crystal  space group  case  theory  remark  result
Al2PdPtLa(100) slab  P4/nmm  4.4 Å film  HSE06  doubtful  N(E) within ~0.2 eV of EF 0.410 states/eV per atom
Ni2AgIn  P-3m1  (10-10) surface, 5.8 Å film  PET-OMat-S (machine-learned potential)  -  surface energy 1.14 J m-2
RbK2ReO4  I-4  -  PBEsol  -  single-crystal elastic constant C44 13.18 GPa; Poisson's ratio (Hill) 0.306; aggregate compressional wave velocity VP 3.382 km s⁻¹; S-wave velocity of the polycrystalline material 1.788 km s⁻¹; Debye temperature from elastic wave velocities 222.2 K
double perovskite OsNiBa2O6  -  Y replacing Ba, 1 in 8  HSE06  -  spin polarization near the Fermi level 99.97 %; cell spin magnetic moment 17 Bohr magnetons; largest local magnetic moment (spin contribution) 1.774 Bohr magnetons
InAg3Au(11-20) slab  R3m  8.9 Å film  LDA  -  workfunction 4.35 eV
ScZr5Zn4  P4/mmm  -  PBEsol  -  single-crystal elastic constant C33 118.0 GPa; single-crystal elastic constant C44 66.27 GPa; Poisson's ratio (Hill) 0.336; aggregate compressional wave velocity VP 4.773 km s⁻¹; S-wave velocity of the polycrystalline material 2.372 km s⁻¹; Debye temperature from elastic wave velocities 297.8 K
AgBaO2  P4/mmm  -  r2SCAN  -  lattice constant a 4.274 angstrom; unit-cell parameter c 3.662 angstrom
AuMg2  Pnma  neutral Au on the Mg site (site 2 of 2), 24-atom cell  r2SCAN+SOC  -  N(E) within ~0.4 eV of EF 0.314 states/eV per atom
PtSSe  Pm  -  TM  doubtful: it includes the strain energy of another functional's geometry  heat of formation -0.37 eV/atom
SnSr2(001) slab  Pnma  10.0 Å film  r2SCAN  -  surface energy 0.56 J m-2
ordered W0.2Mo0.8SSe  Cm  atomically thin sheet, 1 layer  rev-vdW-DF2  doubtful  EA 4.20 eV
Zr2TiCo6P6  Fmmm  -  SevenNet-0 (machine-learned potential)  -  B0 160 GPa
PdRbCsH4  P-4n2  -  SCAN  doubtful: it includes the strain energy of another functional's geometry  Cs2PdH4–Rb2PdH4 mixing energy (P42/mnm endmembers as reference) 7.250 meV/atom
Ba2MgO3  C2/c  As substituting for O (site 1 of 4), 1 in 12  HSE06  -  computed HOMO-LUMO gap 0.000 eV
CdAl4Sb3AsSe  Pm  -  HSE06  -  computed VBM–CBM gap 1.22 eV
NbVMo6  P4/mmm  -  vdW-DF-cx  -  N(E) within ~0.4 eV of EF 0.561 states/eV per atom